{"formula": "La2Cr2B3", "sg": "C2/m", "xc": "r2SCAN", "calculated density [g/cc]": 5.34, "formation energy with respect to competing phases [meV/atom]": 196, "cohesive energy (E_coh) [eV atom⁻¹]": 4.93, "density of states at the Fermi level [per eV per atom]": 0.52}
{"formula": "Fr4CuGaTe4", "sg": "I222", "xc": "r²SCAN+rVV10", "calculated density [g/cc]": 5.91, "formation energy with respect to competing phases [meV/atom]": 25}
{"formula": "Fr4MnCl6", "sg": "I4/mmm", "xc": "r²SCAN+U+rVV10", "calculated density [g/cc]": 4.75, "formation energy with respect to competing phases [meV/atom]": 21}
{"formula": "SrCaHf2O6", "sg": "Cmcm", "xc": "r2SCAN", "calculated density [g/cc]": 7.29, "cohesive energy (E_coh) [eV atom⁻¹]": 7.00}
{"formula": "ZnInHfN3", "sg": "P63mc", "xc": "r2SCAN", "calculated density [g/cc]": 8.42, "formation energy with respect to competing phases [meV/atom]": 60, "cohesive energy (E_coh) [eV atom⁻¹]": 4.86}
{"formula": "Mg2Cr3MoTe8", "sg": "R-3m", "xc": "r²SCAN+rVV10", "calculated density [g/cc]": 5.57, "formation energy with respect to competing phases [meV/atom]": 67, "cohesive energy (E_coh) [eV atom⁻¹]": 3.44}
{"formula": "CaGe2Bi2", "sg": "P-1", "xc": "r2SCAN", "calculated density [g/cc]": 7.05, "formation energy with respect to competing phases [meV/atom]": 58, "cohesive energy (E_coh) [eV atom⁻¹]": 3.20, "density of states at the Fermi level [per eV per atom]": 0.18}
{"formula": "Cu2PtGe", "sg": "P4/mmm", "case": "NM calculation", "xc": "r2SCAN", "calculated density [g/cc]": 12.25, "cohesive energy (E_coh) [eV atom⁻¹]": 4.46, "density of states at the Fermi level [per eV per atom]": 0.411}